First-principles data

wurtzite aluminum nitride, Au-for-Al substitution, Δμ at the growth limit of lowest defect ΔHf by r²SCAN with HSE06 band edges => E_f(q = -3, EF = E_VBM) 18.00 eV, E_f(q = -4, EF = E_VBM) 23.80 eV
BaHgSe2 (No. 26), missing Hg atom, Wyckoff position 2b at (0.5, 0.14, 0.51), most favourable chemical potential limit for the defect by r²SCAN+rVV10 with HSE06 band edges => E_f(q = +4, EF = E_VBM) 0.21 eV, E_f(q = +2, EF = E_VBM) 0.34 eV, E_f(q = +1, EF = E_VBM) 1.25 eV, E_f(q = 0, EF = E_VBM) 1.41 eV, E_f(q = -1, EF = E_VBM) 1.91 eV, E_f(q = -2, EF = E_VBM) 2.69 eV
CaSnF6 (No. 225), Sn-on-Ca antisite defect, Δμ at the growth limit of lowest defect ΔHf by r²SCAN with HSE06 band edges (remark: further charges may be stable) => E_f(q = +2, EF = E_VBM) -8.26 eV, E_f(q = +1, EF = E_VBM) -3.81 eV, E_f(q = 0, EF = E_VBM) 0.44 eV
CaAl2O4 (P21/m), interstitial O, in the growth that favours it most by r²SCAN with HSE06 band edges (remark: further charges may be stable) => E_f(q = +1, EF = E_VBM) 1.96 eV, E_f(q = 0, EF = E_VBM) 3.08 eV, E_f(q = -1, EF = E_VBM) 5.77 eV, E_f(q = -2, EF = E_VBM) 9.59 eV